Computed values

According to dielectric-dependent PBE0, a GaAs channel with a Ti₀.₈Zr₀.₂O₂ dielectric (remark: a learned potential made the glass; this method failed its lab check) has a computed band gap of the dielectric of 4.780 eV.

At the dielectric-dependent PBE0 level, a SiGe channel with a P₂O₅ dielectric (remark: a learned potential made the glass; this method failed its lab check) shows a computed band gap of the dielectric of 8.908 eV.

According to dielectric-dependent PBE0, a GaN channel with a Hf₀.₅In₀.₅O₁.₅N₀.₁₇ dielectric (remark: a learned potential made the glass) has a computed band gap of the dielectric of 3.605 eV.

According to dielectric-dependent PBE0, a GaN channel with a Hf₀.₆Ge₀.₄O₂ dielectric (remark: a learned potential made the glass) has a computed band gap of the dielectric of 6.241 eV.

At the dielectric-dependent PBE0 level, a GaN channel with a P₀.₈Si₀.₂O₂.₄ dielectric (remark: a learned potential made the glass) shows a computed band gap of the dielectric of 9.285 eV.

At the dielectric-dependent PBE0 level, amorphous Hf0.7Ge0.3O2 on 4H-SiC (remark: a learned potential made the glass) shows a computed band gap of the dielectric of 6.054 eV.

At the dielectric-dependent PBE0 level, amorphous La0.9Ga0.1O1.5 on SiGe (remark: a learned potential made the glass; this method failed its lab check) shows a computed band gap of the dielectric of 5.210 eV.

At the dielectric-dependent PBE0 level, amorphous Zn0.7Zr0.3O1.3 on GaN (remark: a learned potential made the glass) shows a computed band gap of the dielectric of 4.202 eV.

At the dielectric-dependent PBE0 level, amorphous Al0.7Zr0.3O1.41N0.16 on GaN (remark: a learned potential made the glass) shows a computed band gap of the dielectric of 6.016 eV.

At the dielectric-dependent PBE0 level, amorphous Al0.8La0.2O1.09N0.27 on 4H-SiC (remark: a learned potential made the glass) shows a computed band gap of the dielectric of 5.297 eV.

According to dielectric-dependent PBE0, amorphous Sc0.8Si0.2O1.6 on monolayer WS2 (remark: a learned potential made the glass; this method failed its lab check) has a computed band gap of the dielectric of 6.485 eV.

According to dielectric-dependent PBE0, a 4H-SiC channel with a Nb₀.₇Ta₀.₃O₂.₁₄N₀.₂₄ dielectric (remark: a learned potential made the glass) has a computed band gap of the dielectric of 4.449 eV.

At the dielectric-dependent PBE0 level, a Ge channel with a SnO₂ dielectric (remark: a learned potential made the glass; this method failed its lab check) shows a computed band gap of the dielectric of 2.889 eV.

According to dielectric-dependent PBE0, a GaN channel with a Nb₀.₇Pr₀.₃O₁.₆N₀.₄ dielectric (remark: a learned potential made the glass; 4f levels left out) has a computed band gap of the dielectric of 3.885 eV.

According to dielectric-dependent PBE0, amorphous La0.7Ba0.3O1.16N0.13 on GaN (remark: a learned potential made the glass) has a computed band gap of the dielectric of 3.125 eV.

According to dielectric-dependent PBE0, a GaN channel with a Ca₀.₆Ta₀.₄O₁.₆ dielectric (remark: a learned potential made the glass) has a computed band gap of the dielectric of 6.439 eV.

At the dielectric-dependent PBE0 level, a 4H-SiC channel with a Zr₀.₇Sr₀.₃O₁.₇ dielectric (remark: a learned potential made the glass) shows a computed band gap of the dielectric of 5.811 eV.

At the dielectric-dependent PBE0 level, amorphous Sc0.8Zr0.2O1.6 on monolayer WSe2 (remark: a learned potential made the glass; this method failed its lab check) shows a computed band gap of the dielectric of 5.748 eV.

According to dielectric-dependent PBE0, a 4H-SiC channel with a Ti₀.₇Y₀.₃O₁.₈₅ dielectric (remark: a learned potential made the glass) has a computed band gap of the dielectric of 4.906 eV.

At the dielectric-dependent PBE0 level, amorphous Ca0.7Si0.3O1.3 on GaN (remark: a learned potential made the glass) shows a computed band gap of the dielectric of 6.336 eV.

According to dielectric-dependent PBE0, an InP channel with an YO₀.₉₁N₀.₃₉ dielectric (remark: a learned potential made the glass; this method failed its lab check) has a computed band gap of the dielectric of 3.440 eV.

According to dielectric-dependent PBE0, an InAlAs₂ channel with a Ga₀.₇Al₀.₃O₀.₉₁N₀.₃₉ dielectric (remark: a learned potential made the glass; this method failed its lab check) has a computed band gap of the dielectric of 4.031 eV.

According to dielectric-dependent PBE0, a GaN channel with an Al₀.₅B₀.₅O₀.₃₃N₀.₇₈ dielectric (remark: a learned potential made the glass) has a computed band gap of the dielectric of 5.272 eV.

According to dielectric-dependent PBE0, a GaN channel with a Ga₀.₆Si₀.₄O₁.₄₆N₀.₁₆ dielectric (remark: a learned potential made the glass) has a computed band gap of the dielectric of 5.711 eV.